Within PW6B95-D3(BJ)//ωB97X-D3(BJ), the product complex (PC) for HfH2(CH3O)2 + H2 → HfH3(CH3O) + CH3OH (protolysis, gas phase) (singlet state) (remark: not checked against measurements) is found to have a ΔH(298 K) relative to separated reactants of 116.4 kJ mol⁻¹.
A Zn atom (bonded to 4 O; 3.42 Å from the defect) at interstitial H (charge -1; as a hydroxyl; nearest metals Ga at 2.4 Å, In at 2.6 Å, In at 2.7 Å, In at 2.7 Å and In at 3.2 Å) in amorphous In-Ga-Zn-O (In:Ga:Zn = 10:1:1) was studied in LAK on r2SCAN geometries (remark: such values missed their lab check; a learned potential made the glass; metals trap two of the electrons, and in HSE06 such forms are almost never as stable as charge +1; includes a lasting rearrangement of the glass), where its ⁶⁷Zn quadrupole coupling constant (C_Q) equals 40.1 MHz.
Within rev-vdW-DF2, the band of the antisymmetric Mo-O stretch of O bonded to Mo (one mode per cell) at the reacting site after the step O-H* + MoO2Cl2 → O-MoO2Cl* + HCl on GaAs(110), with one OH on each top Ga and one H on each top As (1.4 nm² cell) (remark: the product may have lower forms) is found to have a wave number (harmonic) of 924 cm-1.
The Y-Si pair (Y_Hf–Si_Hf) in ferroelectric orthorhombic hafnium oxide (charge 0, spin 1/2, about C1 symmetry, nucleus: Hf with 7 O at 2.03 to 2.37 Å, 2.05 Å from the atom with the most spin) was studied in DD-PBE0 on HSE06 geometries (remark: a lower, rearranged state exists; the electron may be partly the host's own; the isotropic part lacks core polarization), where its isotropic hyperfine coupling constant of ¹⁷⁷Hf equals -14.8 MHz and its axial part (A∥ − A_iso)/2 of the ¹⁷⁷Hf hyperfine tensor equals -0.50 MHz.
The vacancy-Zn pair (Va_N–Zn_Ga) in alpha-gallium nitride (charge +1, spin 1/2, about Cs symmetry, nucleus: Ga with 3 N at 1.89 Å, 3.51 Å from the atom with the most spin) was studied in DD-PBE0 on HSE06 geometries (remark: this charge is never the stable one), where its nuclear quadrupole coupling constant (NQCC) of gallium-69 equals 87.1 MHz and its atomic spin population (Voronoi partitioning) equals 0.141 electrons.
a bilayer of BiTeBr (Te-Bi-Br from the bottom) on BiTeBr (Br-Bi-Te from the bottom) in AcB BcA stacking (stacking notation starts at the bottom, capitals mark anions) was studied in optB86b-vdW (remark: not checked against measurements; sensitive to the choice of valence shells), where its energy relative to AcB CaB stacking equals 116.17 meV per unit cell and its interlayer distance between facing atomic planes equals 3.988 Å.
Within r2SCAN ΔSCF, an O atom (neighbours Ga at 1.85 Å (which has 4 O), Ga at 1.90 Å (4 O), Zn at 1.94 Å (4 O); 2.88 Å from the defect) at an O vacancy (charge +2; the missing O was bonded to 1 Ga and 3 Zn; nearest metals Zn at 2.1 Å, Ga at 2.3 Å, Zn at 2.5 Å, Zn at 2.7 Å and Zn at 2.9 Å) in amorphous Ga-Zn oxide (Ga:Zn = 1:2) (remark: not checked against measurements; a learned potential made the glass; includes a lasting rearrangement of the glass; without the cell's charged background, about 0.2 eV higher per unit of positive charge) is found to have an oxygen 1s core-level binding energy minus its mean value in the film without defects of 0.83 eV.
Within binary-encounter-Bethe (BEB) theory on G0W0 levels//ωB97X-D3(BJ), gaseous SnF2Br2 (name: dibromodifluorotin) (remark: not checked against measurements) is found to have a position of the maximum in the electron ionisation cross-section of 76 eV.
Within r2SCAN with half a core hole, an O atom (neighbours In at 2.15 Å (which has 6 O), In at 2.17 Å (5 O), In at 2.28 Å (6 O), In at 2.37 Å (5 O); 2.5 Å from the defect) at an O vacancy (charge +2; the missing O was bonded to 3 In; nearest metals In at 2.3 Å, In at 2.7 Å, In at 2.8 Å, Zn at 2.9 Å and Zn at 3.0 Å) in amorphous In-Zn oxide (In:Zn = 2:1) (remark: such values missed their lab check; a learned potential made the glass; includes a lasting rearrangement of the glass) is found to have an O K-edge NEXAFS onset shift referenced to the same atom without the defect of -0.70 eV and an O K-edge XAS spectral centroid relative to that of the same atom in the absence of the defect of -0.49 eV.
an adsorbed In monomer on Ge(100)-(2×1) with one H at each end of every surface dimer was studied in PBEsol (remark: the same calculation in r2SCAN+rVV10 missed its lab check on metal adatoms), where its E_ads (vs. isolated atom, negative = bound) equals -1.477 eV.
Within DD-PBE0 on r2SCAN geometries, an isolated Co atom dissolved in bond-switching-generated amorphous SiO2 of standard density (in charge state +3, EF = (E_VBM + E_CBM)/2, averaged over the most favourable site per cell) (remark: not checked against measurements; the glass is a bond-switching model; charge or spin leaves the guest in some cells) is found to have a dissolution energy with respect to a free Co atom of 3.76 eV.
Within r2SCAN, an O atom (bonded to 2 Ga and 1 Zn; 2.98 Å from the defect) at an O vacancy (charge +2; the missing O was bonded to 2 Ga and 1 Zn; nearest metals Zn at 1.9 Å, Ga at 1.9 Å, Ga at 3.0 Å, Zn at 3.3 Å and Ga at 3.5 Å) in amorphous gallium zinc oxide with an atomic Ga:Zn ratio of 2:1 (remark: such values missed their lab check; a learned potential made the glass) is found to have a ¹⁷O QCC (C_Q) of 3.29 MHz and an asymmetry ηQ of the quadrupole coupling tensor of 0.77.